{"formula": "FrAsSe3 (100) surface", "sg": "P21", "case": "19.8 Å film", "xc": "HSE06", "electron affinity χ [eV]": 2.89}
{"formula": "Ba6PtSb2", "sg": "P31m", "case": "In dopant on a Sb site (In_Sb), 1 in 6", "xc": "MACE-MPA-0 (machine-learned potential)", "substitution energy [eV]": 1.84}
{"formula": "Be2Hf (11-20) surface", "sg": "P6/mmm", "case": "9.4 Å film", "xc": "SCAN+rVV10", "density of states N(E) averaged over approximately EF ± 0.2 eV [states/eV per atom]": 0.934}
{"formula": "MgLa2NbO6", "sg": "R-3", "xc": "PBEsol+DMFT", "largest lasting magnetic moment of any d shell in the paramagnetic regime [μB]": 0.776, "largest instantaneous d-electron local moment [μB]": 1.467}
{"formula": "AuAlS2", "sg": "Ibam", "case": "Si dopant on an Al site (Si_Al), 1 in 8", "xc": "HSE06+D3(BJ)", "remark": "doubtful: it includes the strain energy of another functional's geometry", "substitution energy [eV]": 3.19}
{"formula": "Ga3NPSb (100) surface", "sg": "Imm2", "case": "3.7 Å film", "xc": "r2SCAN+D3(BJ)-ATM", "calculated energy band gap [eV]": 0.00}
{"formula": "YInI6", "sg": "C2", "xc": "r2SCAN", "remark": "doubtful: it includes the strain energy of another functional's geometry", "formation energy [eV atom⁻¹]": -1.31}
{"formula": "Fe6Co3Pt4Ni3", "sg": "Cmmm", "case": "Al dopant on a Fe site (Al_Fe) (next to 2 Co, 4 Fe, 2 Ni and 4 Pt), 1 in 12", "xc": "r2SCAN+rVV10", "remark": "doubtful: it includes the strain energy of another functional's geometry", "substitution energy [eV]": -1.19}
{"formula": "In2Ga3As2Sb3 (010) surface", "sg": "Imm2", "case": "8.6 Å film", "xc": "vdW-DF-cx", "electron affinity χ [eV]": 3.99}
{"formula": "L12 TaCo3", "sg": "Pm-3m", "case": "In substituting for Co, 1 in 24", "xc": "r2SCAN", "substitution energy [eV]": 1.43}
{"formula": "La2YMn4Sn4", "sg": "Immm", "xc": "PBEsol", "remark": "not the ground state", "magnetization M [μB per atom]": 1.26}
{"formula": "Mn3Sb", "case": "(111) film, about 9 Å thick, with Fe for the outermost Mn", "xc": "HSE06", "magnetization M [μB per atom]": 2.45}